DFT results

hexagonal La2O3 (P-3m1), vacancy of La, charge 0, spin 1/2, about C1 symmetry, nucleus: La with 7 O at 2.28 to 2.81 Å, 4.03 Å from the atom with the most spin by PBEsol on HSE06 geometries (remark: a lower, rearranged state exists; the state is in doubt; the isotropic part lacks core polarization) => A_iso(¹³⁹La) -4.20 MHz, axial component T of the ¹³⁹La A-tensor (A∥ = a_iso + 2T) 0.63 MHz